## amorphous Si3N4 with NH2 and NH surface densities of 4.3 and 4.3 nm⁻², respectively, O atom (in a molecule with no bond to the surface; bonded to C; accepting an H bond from N) of intact adsorbed acetic acid, coverage = 0.86/nm2
r2SCAN ΔSCF on r2SCAN+rVV10 geometries results
remark: not checked against measurements; one small patch, and a learned potential made the glass; the surface is metastable, as it has a lower form
core-level O 1s binding-energy shift (relative to O bonded to C in gaseous AcOH): -2.27 eV
initial-state part of the O 1s shift (relative to O bonded to C in gaseous AcOH): -0.83 eV
final-state (screening) part of the O 1s shift (relative to O bonded to C in gaseous AcOH): -1.44 eV